{"compound": "the transition state of the gas-phase protolysis MoCl4F + HF → MoCl3F2 + HCl", "system": "doublet path", "method": "ωB97X-D3(BJ)", "incipient H–Cl bond distance [Å]": 1.47, "Mayer's bond order for the nascent hydrogen-chlorine bond": 0.60}
{"compound": "entrance-channel complex of the gas-phase InCl3 + CH3SH → In(CH3S)Cl2 + HCl protolysis", "system": "spin singlet", "method": "ωB97X-D3(BJ)", "H–Cl distance (bond formed in the reaction) [Å]": 3.41, "H–Cl Mayer BO (bond made in the reaction)": 0.00}
{"compound": "gas-phase TS for protolytic formation of SnF2 from SnClF and HF with release of HCl", "system": "on the singlet potential energy surface", "method": "ωB97X-D3(BJ)", "incipient H–Cl bond distance [Å]": 1.41, "Mayer's bond order for the nascent hydrogen-chlorine bond": 0.69}
{"compound": "transition state for the gas-phase silylation reaction IrCl(CO)3 + SiHCl3 → Ir(SiCl3)(CO)3 + HCl", "system": "S = 0 pathway, step 2 of 2", "method": "ωB97X-D3(BJ)", "H–Cl distance (bond formed in the reaction) [Å]": 1.48, "H–Cl Mayer BO (bond made in the reaction)": 0.58}
{"compound": "gas-phase TS for protolytic formation of TaCl3I2 from TaCl4I and HI with release of HCl", "system": "on the singlet potential energy surface", "method": "ωB97X-D3(BJ)", "incipient H–Cl bond distance [Å]": 1.63, "Mayer's bond order for the nascent hydrogen-chlorine bond": 0.36}
{"compound": "pre-reaction complex of the gas-phase protolysis SnCl4 + (CH3)2NNH2 → Sn(CH3N(CH3)NH)Cl3 + HCl", "system": "spin singlet", "method": "ωB97X-D3(BJ)", "H–Cl distance (bond formed in the reaction) [Å]": 2.57, "H–Cl Mayer BO (bond made in the reaction)": 0.04}
{"compound": "gas-phase TS for protolytic formation of Ta(CH3)3(OH)2 from Ta(CH3)3(OH)Cl and H2O with release of HCl", "system": "on the singlet potential energy surface", "method": "ωB97X-D3(BJ)", "incipient H–Cl bond distance [Å]": 1.52, "Mayer's bond order for the nascent hydrogen-chlorine bond": 0.57}
{"compound": "reactant complex (RC) of MoO2Cl2 + CH3C(O)OH → MoO2(CH3C(O)O)Cl + HCl, a gas-phase protolysis", "system": "spin singlet", "method": "ωB97X-D3(BJ)", "H–Cl distance (bond formed in the reaction) [Å]": 2.16, "H–Cl Mayer BO (bond made in the reaction)": 0.12}